| Crystal | Space group | Case | Method | Remark | Isotropic ¹⁷⁷Hf hyperfine coupling a [MHz] | Axial ¹⁷⁷Hf hyperfine coupling b (A∥ = a + 2b) [MHz] |
|---|---|---|---|---|---|---|
| o-HfO2 | Pca21, #29 | complex formed by a fluorine atom occupying an oxygen lattice site and a titanium atom occupying a hafnium lattice site, charge -1, spin 1, on the O site with 3 Hf at a mean 2.10 Å, about C1 symmetry, nucleus: Hf with 7 O at 2.06 to 2.22 Å, 3.37 Å from the atom with the most spin | DD-PBE0 on HSE06 geometries | hardly checked against measurements for such a metal; the electron may be partly the host's own; the isotropic part lacks core polarization | 4.41 | -0.15 |
| ordered Hf0.5Zr0.5O2 | Pc, #7 | yttrium atom occupying a hafnium lattice site, polar orthorhombic phase, Hf and Zr in alternate (001) planes, charge +1, spin 1, about C1 symmetry, nucleus: Hf with 7 O at 2.01 to 2.20 Å, 2.2 Å from the atom with the most spin | PBEsol on HSE06 geometries | a lower, rearranged state exists; the defect's images may have set the spin's place; the isotropic part lacks core polarization | -11.2 | -0.24 |